DFT results

PBEsol run on chromium titanium telluride CrTi2Te4, film with its surfaces parallel to the (110) planes, approximately 7 Å thick, indexed in the ordered unit cell, with Se on the outermost Te sites finished: net magnetic moment = 0.53 μB/atom
LDA run on Fe-Pt-Ni compound Fe2PtNi [I4/mmm] finished: net magnetic moment = 1.59 μB/atom
PBEsol run on iron nickel selenide FeNiSe4 [P2_1/c] finished: net magnetic moment = 0.01 μB/atom
r²SCAN run on LuFe4Ge2 [P42/mnm], (100) surface, 3.5 Å film finished: net magnetic moment = 1.26 μB/atom
LDA run on magnesium zinc cobalt fluoride MgZn2CoF8 [P-1] finished: net magnetic moment = 0.25 μB/atom
HISS run on strontium cobalt technetium oxide Sr2CoTcO6 [I4/m] (remark: not the ground state) finished: net magnetic moment = 0.20 μB/atom
PBEsol run on ytterbium iron germanide YbFeGe [C2/m], (0 1 0) surface, thickness t = 8.2 Å (remark: doubtful) finished: net magnetic moment = 0.55 μB/atom
AM05 run on Cu2Fe2Co2Sn3Ge [Pmm2] finished: net magnetic moment = 0.24 μB/atom
r²SCAN run on silver thallium vanadium chloride AgTl2VCl6, film with its surfaces parallel to the (10-10) planes, thickness: approx. 12 Å, indexing: ordered cell finished: net magnetic moment = 0.20 μB/atom
HSE03 run on RaMnSbF [P4/nmm], (100) surface, 9.0 Å film (remark: not the ground state) finished: net magnetic moment = 0.97 μB/atom
LDA run on rubidium lithium chromium bromide Rb2LiCrBr6 [P-3m1], (10-10) surface, thickness t = 18.9 Å finished: net magnetic moment = 0.30 μB/atom
PBEsol run on (1 1 1) beta-Co surface, thickness t = 10.0 Å finished: net magnetic moment = 1.63 μB/atom
HSE06 run on Y-Fe-Co compound Y2FeCo3 [P6_3/mmc], (10-10) surface, thickness t = 4.4 Å (remark: doubtful: the cells may be in different spin or electronic states, so their differences needn't come from the stated change) finished: net magnetic moment = 1.17 μB/atom
HSE06 run on cesium uranium bromide Cs2UBr6 [Fm-3m] finished: net magnetic moment = 0.22 μB/atom
PBEsol run on iron germanide Fe2Ge [I4/mmm], (1 0 1) surface, thickness t = 11.3 Å finished: net magnetic moment = 1.50 μB/atom
PBEsol run on Pt-Ni-Cu compound PtNi4Cu4 [I4/mmm], (1 0 0) surface, thickness t = 7.6 Å (remark: doubtful) finished: net magnetic moment = 0.25 μB/atom